Calculated properties

Calculations on one H2 molecule in amorphous Al2O3 network (at one cell's bottleneck, in a ring of 5 Al and 5 O atoms, centred 1.77 Å from the nearest atom of the undisturbed glass, closest contact H to O 1.76 Å) with r²SCAN+rVV10 (remark: a learned potential made the glass) yield a diffusion jump length λ of 3.5 Å, a largest shift in position of a glass atom from before to after the hop of 0.5 Å, a ΔE‡ for that one hop from the shallower to the deeper site (coarser settings) of 0.31 eV and a single-hop migration barrier from the deeper site (coarser settings) of 1.55 eV. With r²SCAN+rVV10, we obtain for one He atom in porous organosilica glass (SiCOH) with Me/Si = 2/3 (simulation cell: Si27C18O45H54) (at one cell's bottleneck, centred 2.55 Å from the nearest atom of the undisturbed glass, closest contact He to H 2.63 Å) (remark: the glass is a bond-switching model) a diffusion jump length λ of 5.9 Å, a largest shift in position of a glass atom from before to after the hop of 0.0 Å, a ΔE‡ for that one hop from the shallower to the deeper site (coarser settings) of 0.01 eV and a single-hop migration barrier from the deeper site (coarser settings) of 0.02 eV. Calculations on one H2 molecule in amorphous Ga2O3 (at one cell's bottleneck, in a ring of 5 Ga and 5 O atoms, centred 1.83 Å from the nearest atom of the undisturbed glass, closest contact H to O 1.72 Å) with r²SCAN+rVV10 (remark: a learned potential made the glass; bonds of the glass change; for the intact gas, which may also react with the glass) yield a diffusion jump length λ of 4.2 Å, a largest shift in position of a glass atom from before to after the hop of 0.4 Å, a ΔE‡ for that one hop from the shallower to the deeper site (coarser settings) of 1.08 eV and a single-hop migration barrier from the deeper site (coarser settings) of 1.20 eV. With r²SCAN+rVV10, we obtain for one Cl2 molecule in amorphous SiO2 (at one cell's bottleneck, in a ring of 8 Si and 8 O atoms, centred 2.08 Å from the nearest atom of the undisturbed glass, closest contact Cl to O 2.78 Å) (remark: a learned potential made the glass) a diffusion jump length λ of 3.4 Å, a largest shift in position of a glass atom from before to after the hop of 0.7 Å, a ΔE‡ for that one hop from the shallower to the deeper site (coarser settings) of 0.10 eV and a single-hop migration barrier from the deeper site (coarser settings) of 1.18 eV. Calculations on one Kr atom in fluorosilicate glass (SiOF) with 7% F (modelled as Si36F8O68) (at one cell's bottleneck, in a ring of 11 Si and 11 O atoms, centred 2.11 Å from the nearest atom of the undisturbed glass, closest contact Kr to O 2.88 Å) with r²SCAN+rVV10 (remark: the glass is a bond-switching model) yield a diffusion jump length λ of 8.8 Å, a largest shift in position of a glass atom from before to after the hop of 0.8 Å, a ΔE‡ for that one hop from the shallower to the deeper site (coarser settings) of 1.05 eV and a single-hop migration barrier from the deeper site (coarser settings) of 1.23 eV. With r²SCAN+rVV10, we obtain for one NO molecule in hydrogenated amorphous silicon carbonitride (SiCN:H) with 39% H (modelled as Si36N22C28H54) (at one cell's bottleneck, in a ring of 12 Si, 5 C and 7 N atoms, centred 1.37 Å from the nearest atom of the undisturbed glass, closest contact O to H 2.02 Å) (remark: the glass is a bond-switching model; the search can miss sites where the gas takes an electron or reacts; the top is approximate, as no saddle converged) a diffusion jump length λ of 7.1 Å, a largest shift in position of a glass atom from before to after the hop of 0.1 Å, a ΔE‡ for that one hop from the shallower to the deeper site (coarser settings) of 1.29 eV and a single-hop migration barrier from the deeper site (coarser settings) of 1.35 eV. With r²SCAN+rVV10, we obtain for one N2 molecule in amorphous SiOCN network in which 11% of the atoms are hydrogen (simulation cell Si40O40N18C10H14) (at one cell's bottleneck, in a ring of 10 Si, 2 C, 2 N and 6 O atoms, centred 2.19 Å from the nearest atom of the undisturbed glass, closest contact N to H 2.31 Å) (remark: the glass is a bond-switching model; for the intact gas, which may also react with the glass) a diffusion jump length λ of 6.3 Å, a largest shift in position of a glass atom from before to after the hop of 0.5 Å, a ΔE‡ for that one hop from the shallower to the deeper site (coarser settings) of 0.78 eV and a single-hop migration barrier from the deeper site (coarser settings) of 1.09 eV. Calculations on one H2O molecule in Si30C10O55H30 model of organosilicate glass (SiCOH) with a methyl-to-silicon ratio of 1:3 (at one cell's bottleneck, in a ring of 10 Si and 10 O atoms, centred 2.58 Å from the nearest atom of the undisturbed glass, closest contact H to O 1.86 Å) with r²SCAN+rVV10 (remark: the glass is a bond-switching model) yield a diffusion jump length λ of 3.3 Å, a largest shift in position of a glass atom from before to after the hop of 0.4 Å, a ΔE‡ for that one hop from the shallower to the deeper site (coarser settings) of 0.13 eV and a single-hop migration barrier from the deeper site (coarser settings) of 0.28 eV.